Calculated properties

crystal, system, functional, remark, result
amorphous In-Ga oxide (In:Ga = 1:1), "O atom (bonded to 4 In; 3.28 Å from the defect) at an O vacancy (charge +2; the missing O was bonded to 2 In and 1 Ga; nearest metals Ga at 2.5 Å, In at 2.5 Å, In at 2.6 Å, Ga at 2.7 Å and In at 3.4 Å)", DFT-r2SCAN, such values missed their lab check; a learned potential made the glass, quadrupole coupling C_Q of ¹⁷O -2.71 MHz; field-gradient asymmetry η 0.79
low-density non-crystalline InGaZnO4 (mass density 5.24 g/cm³), "O atom (bonded to 2 In and 1 Ga; 3.67 Å from the defect) at an O vacancy holding one H (charge +1; as H on metal; the missing O was bonded to 1 Ga and 2 Zn; nearest metals Ga at 1.6 Å, Zn at 2.0 Å, Zn at 2.1 Å, Zn at 3.4 Å and Ga at 3.6 Å)", LAK on r2SCAN geometries, such values missed their lab check; a learned potential made the glass, quadrupole coupling C_Q of ¹⁷O 3.62 MHz
a-In-Ga-O (cation ratio In:Ga = 2:1), "O atom (bonded to 2 In and 2 Ga; 3.70 Å from the defect) at interstitial H (charge -1; as H on metal; nearest metals In at 1.8 Å, In at 2.2 Å, Ga at 2.3 Å, In at 2.6 Å and Ga at 3.5 Å)", LAK on r2SCAN geometries, such values missed their lab check; a learned potential made the glass; usually not the lowest form at this charge, quadrupole coupling C_Q of ¹⁷O 2.58 MHz
a-Ga-Zn-O (cation ratio Ga:Zn = 1:1), "O atom (bonded to 2 Ga and 1 Zn; 3.26 Å from the defect) at interstitial H (charge -1; as H on metal; nearest metals Ga at 1.6 Å, Ga at 2.2 Å, Ga at 3.0 Å, Zn at 3.1 Å and Zn at 3.3 Å)", HSE06 on r2SCAN geometries, such values missed their lab check; a learned potential made the glass; usually not the lowest form at this charge, quadrupole coupling C_Q of ¹⁷O 5.87 MHz
"amorphous multicomponent oxide with In, Ga and Zn cations in a mole ratio of 1:3:2", "O atom (bonded to 2 In and 1 Ga; 2.75 Å from the defect) at an O vacancy holding one H (charge -1; as H on metal; the missing O was bonded to 2 In and 1 Ga; nearest metals In at 1.4 Å, In at 1.8 Å, Ga at 2.3 Å, Zn at 3.4 Å and Zn at 3.4 Å)", HSE06 on r2SCAN geometries, "such values missed their lab check; a learned potential made the glass; metals trap two of the electrons, and in HSE06 such forms are almost never as stable as charge +1", quadrupole coupling C_Q of ¹⁷O 3.68 MHz
"amorphous multicomponent oxide with In, Ga and Zn cations in a mole ratio of 3:2:1", "O atom (bonded to 2 In, 1 Ga and 1 Zn at 2.02 to 2.18 Å), defect-free, quenched sample 2", DFT-r2SCAN, such values missed their lab check; a learned potential made the glass, quadrupole coupling C_Q of ¹⁷O -2.97 MHz; field-gradient asymmetry η 0.20
"amorphous multicomponent oxide with In, Ga and Zn cations in a mole ratio of 10:1:1", "O atom (bonded to 4 In; 3.72 Å from the defect) at an O vacancy holding one H (charge +1; as H on metal; the missing O was bonded to 4 In; nearest metals In at 2.2 Å, In at 2.2 Å, In at 2.5 Å, In at 3.1 Å and Zn at 3.4 Å)", LAK on r2SCAN geometries, such values missed their lab check; a learned potential made the glass, quadrupole coupling C_Q of ¹⁷O -1.14 MHz
a-In-Zn-O (cation ratio In:Zn = 1:1), "O atom (bonded to 2 In and 2 Zn; 1.71 Å from the defect) at an O vacancy holding two H (charge +2; as one H on metal and a hydroxyl; the missing O was bonded to 4 In; nearest metals In at 2.0 Å, In at 2.1 Å, In at 2.4 Å, In at 2.6 Å and In at 3.5 Å)", DFT-r2SCAN, such values missed their lab check; a learned potential made the glass, quadrupole coupling C_Q of ¹⁷O -2.93 MHz; field-gradient asymmetry η 0.41